{"compound": "TiHfCAs", "space_group": "P-6m2", "method": "DFT-PBEsol", "C33 [GPa]": 307.0, "C44 [GPa]": 155.9, "νH": 0.298, "vL (polycrystal) [km/s]": 5.616, "transverse sound velocity vt of the polycrystalline aggregate [km/s]": 3.013, "θD from elastic constants [K]": 413.8}
{"compound": "Mo₆Ta", "space_group": "R3̄m", "method": "DFT-PBEsol", "C33 [GPa]": 411.0, "C44 [GPa]": 140.9, "νH": 0.302, "vL (polycrystal) [km/s]": 6.161, "transverse sound velocity vt of the polycrystalline aggregate [km/s]": 3.283, "θD from elastic constants [K]": 437.0}
{"compound": "InPd₆Ti", "space_group": "P4/mmm", "method": "DFT-PBEsol", "C33 [GPa]": 243.7, "C44 [GPa]": 98.41, "νH": 0.329, "vL (polycrystal) [km/s]": 5.063, "transverse sound velocity vt of the polycrystalline aggregate [km/s]": 2.556, "θD from elastic constants [K]": 345.6}
{"compound": "Zn₄TeS₃", "space_group": "P6₃mc", "method": "DFT-PBEsol", "C33 [GPa]": 134.4, "C44 [GPa]": 25.60, "maximum zone-centre phonon frequency ω_max of the modelled cell [cm-1]": 317.3, "mixing energy relative to ZnS and ZnTe in the P63mc structure [meV/atom]": 35.21, "νH": 0.309, "vL (polycrystal) [km/s]": 4.795}
{"compound": "Ru₅W", "space_group": "P6̄2m", "method": "DFT-HSE06", "C33 [GPa]": 740.1, "C44 [GPa]": 212.8, "νH": 0.245, "vL (polycrystal) [km/s]": 6.810, "transverse sound velocity vt of the polycrystalline aggregate [km/s]": 3.955, "θD from elastic constants [K]": 547.1}
{"compound": "LaBa₃O₄", "space_group": "I4/mmm", "method": "DFT-PBEsol", "C33 [GPa]": 147.0, "C44 [GPa]": 37.31, "νH": 0.301, "vL (polycrystal) [km/s]": 4.665, "transverse sound velocity vt of the polycrystalline aggregate [km/s]": 2.489, "θD from elastic constants [K]": 307.9}
{"compound": "Ag4Au2TaNbS8", "space_group": "P-4m2", "method": "DFT-PBEsol", "C33 [GPa]": 85.79, "C44 [GPa]": 11.52, "maximum zone-centre phonon frequency ω_max of the modelled cell [cm-1]": 388.7, "mixing energy relative to Ag₆TaNbS₈ and Au₆TaNbS₈ in the P4̄m2 structure [meV/atom]": -0.235, "νH": 0.288, "vL (polycrystal) [km/s]": 3.170}
{"compound": "GeSn₃S₇Se", "space_group": "P3m1", "method": "rVV10", "C33 [GPa]": 32.70, "C44 [GPa]": 9.72, "νH": 0.276}
{"compound": "LiSc2NbO6", "space_group": "R3", "method": "DFT-PBEsol", "C33 [GPa]": 159.2, "C44 [GPa]": 55.59, "νH": 0.264, "vL (polycrystal) [km/s]": 6.830, "transverse sound velocity vt of the polycrystalline aggregate [km/s]": 3.866, "θD from elastic constants [K]": 568.9}
{"compound": "MgSrS₂O₈", "space_group": "R3̄", "method": "HISS", "C33 [GPa]": 73.83, "C44 [GPa]": 39.81, "νH": 0.232, "vL (polycrystal) [km/s]": 5.537, "transverse sound velocity vt of the polycrystalline aggregate [km/s]": 3.269, "θD from elastic constants [K]": 474.0}
{"compound": "Ru₂LuB₂", "space_group": "I4/mmm", "method": "DFT-r2SCAN", "C33 [GPa]": 191.6, "C44 [GPa]": 23.95, "νH": 0.291, "vL (polycrystal) [km/s]": 4.750, "transverse sound velocity vt of the polycrystalline aggregate [km/s]": 2.577, "θD from elastic constants [K]": 353.1}
{"compound": "In₂Zr₂N", "space_group": "R3̄m", "method": "DFT-PBEsol", "C33 [GPa]": 231.7, "C44 [GPa]": 39.47, "direction-averaged Drude plasma frequency [eV]": 4.078, "basal-plane Drude plasma energy ħω_p [eV]": 4.454, "c-axis unscreened plasma energy [eV]": 3.197, "ρ0λ averaged over transport directions [10⁻¹⁶ Ω m²]": 16.79}